Computed values

H-terminated Si(001)-(2×1) except at the reaction site, reaction NH3(g) → NH2* + H* (dissociative adsorption) at the two atoms of one dimer (bare Si and bare Si), 2.36 nm² cell
functional: HSE06-D3(BJ)//r2SCAN+rVV10 with a CCSD(T) cluster correction
remark: r2SCAN+rVV10 missed its lab check on barriers
activation energy with respect to the adsorbed reactant: 0.99 eV
transition state energy with respect to the isolated reactants: -0.36 eV
reverse barrier: 2.02 eV

β-Si₃N₄(0001) covered with Cl (6.0 nm⁻²) and NH (6.0 nm⁻²), reaction Cl* + BuSH → SBu* + HCl (BuSH = butanethiol), 1.50 nm² cell
functional: rev-vdW-DF2//r2SCAN+rVV10
remark: r2SCAN+rVV10 missed its lab check on barriers
energy barrier with respect to the adsorbed state: 1.79 eV
TS energy relative to separated reactants: 1.44 eV

clean (111) surface of Cu, reaction AlMe3 → AlMe2* + Me* (dissociative adsorption), 0.88 nm² cell
functional: RPBE//r2SCAN+rVV10
remark: r2SCAN+rVV10 missed its lab check on barriers
activation energy with respect to the adsorbed reactant: 0.17 eV
transition state energy with respect to the isolated reactants: 0.54 eV
reverse barrier: 0.13 eV
ΔE‡_overall, largest rise from any state to a subsequent one: 0.54 eV

clean Si(001)-2×1, reaction H2O(g) → OH* + H* (dissociative adsorption) at the two atoms of one dimer (bare Ge and bare Ge), 2.36 nm² cell
functional: HSE06-D3(BJ)//r2SCAN+rVV10
remark: r2SCAN+rVV10 missed its lab check on barriers; the adsorbed state is at another site
activation energy with respect to the adsorbed reactant: 1.21 eV

amorphous HfO₂ with 6.7 OH per 100 Å² of surface, reaction OH* + toluidine → C7H8N* + H2O (toluidine = p-toluidine), 1.19 nm² cell
functional: HSE06-D3(BJ)//r2SCAN+rVV10
remark: r2SCAN+rVV10 missed its lab check on barriers; one patch of a glass that a learned potential made
energy barrier with respect to the adsorbed state: 1.14 eV
TS energy relative to separated reactants: -0.56 eV

amorphous SiO2 with 4.1 OH per nm², carrying the product of O-H* + RuCpEt(CO)2 → O-Ru(C5H5)(CO)2* + C2H6, reaction Ru(C5H5)(CO)2* + H2 → RuH(C5H5)(CO)2* + H* (with that H on an atom that held the fragment, and then RuC7H6O2 leaves to the gas), 1.45 nm² cell
functional: HSE06-D3(BJ)//r2SCAN+rVV10
remark: not checked against measurements; one patch of a glass that a learned potential made; the precursor's own reaction is doubtful; the slab has a lower form
energy barrier with respect to the adsorbed state: 1.19 eV
TS energy relative to separated reactants: 1.08 eV
ΔE_r for forming the adsorbed products from the non-interacting reactants: -0.78 eV
ΔE_rxn (separated reactants → separated products): 0.24 eV
desorption energy of the gaseous by-product: 1.02 eV

clean Mo(110) slab, etch step HCl(g) → Cl (on 3 Mo) + H (on 3 Mo) (HCl breaking its H-Cl bond), 1.12 nm² cell
functional: r2SCAN+rVV10
remark: not checked against measurements; no saddle was found
E_a from the initial state of the path: 0.00 eV

amorphous Al₂O₃ with 7.2 OH per 100 Å² of surface, reaction C2H6ClOSi* + H* → C2H7ClOSi at a full inhibitor layer of dichlorodimethylsilane (bound by SiMe2Cl2 + H* → SiC2H6Cl* + HCl; 3.6 per nm²), 1.11 nm² cell
functional: rev-vdW-DF2//r2SCAN+rVV10
remark: r2SCAN+rVV10 missed its lab check on layers' densities and losses; one patch of a glass that a learned potential made; the slab has a lower form
kinetic barrier: 0.59 eV
reaction energy with products adsorbed: 0.51 eV
energy change of reaction, with the gaseous product released from the surface: 1.12 eV
desorption energy of the gaseous by-product: 0.61 eV